- tetragonal SrLa4 intermetallic [I4/mmm, #139], Ta_{Sr} center, on 1 of 5 sublattice sites: HSEsol density of states within about 0.4 eV of the Fermi energy 1.158 states/eV per atom
- CuAl2-type AgIn2, As_{In} center, on 1 of 16 sublattice sites: rev-vdW-DF2 density of states within about 0.4 eV of the Fermi energy 0.378 states/eV per atom
- trigonal Nb5WC3N3 [P3m1, #156], neutral v_{C} center (site 1 of 3), 48 atoms/cell: optB88-vdW density of states within about 0.4 eV of the Fermi energy 0.350 states/eV per atom
- tetragonal Au8AgZn5 intermetallic [I-4, #82]: mTASK density of states within about 0.4 eV of the Fermi energy 0.250 states/eV per atom
- tetragonal Y2TaPt9 intermetallic [P4/mmm, #123], neutral Ta_{Pt} center (site 4 of 4), 24 atoms/cell: PBEsol density of states within about 0.4 eV of the Fermi energy 0.454 states/eV per atom
- tetragonal Pd9CuBi2 intermetallic [P4/mmm, #123]: r2SCAN+SOC density of states within about 0.4 eV of the Fermi energy 0.640 states/eV per atom
- tetragonal IrCu2Al9 intermetallic [P4/mmm, #123], Sn_{Al} center (site 4 of 4), on 1 of 36 sublattice sites: r²SCAN density of states within about 0.4 eV of the Fermi energy 0.323 states/eV per atom
- rhombohedral Pt2Ni3 intermetallic [R-3m, #166], Au_{Pt} center, 12.5% Au substitution: r²SCAN density of states within about 0.4 eV of the Fermi energy 0.916 states/eV per atom, spin polarization near E_F -61.67 %, total spin moment per cell 11.42 Bohr magnetons, max. atomic spin moment m_s 0.927 Bohr magnetons